{"formula": "a-InGaZnO4 cooled at a rate of 3 × 10¹² K/s", "case": "O atom (bonded to 1 In and 2 Ga at 1.86 to 2.13 Å), defect-free, melt-quenched sample 7", "xc": "LAK on r2SCAN geometries", "remark": "such values missed their lab check; a learned potential made the glass", "¹⁷O quadrupolar coupling constant C_Q [MHz]": 5.46}